First-principles data

Si–O bond-breaking reaction of H3PO4 with the tin silicate cluster Si(OH)3-OSn(OH)3 in water, 3 extra explicit H2O, [etchant] = 1 M, associative pathway
functional: LC-ωPBE-D3(BJ)/SMD//B3LYP-D4
remark: this method missed its lab check; the metal has fewer neighbors than in many solids, so may react far more easily than its film; the metal may hold too few waters; forms with a further bridge, which can be much lower, were left out
log10 of the Eyring rate constant per bond (s⁻¹) at 25 °C and 1 M etchant: 3.8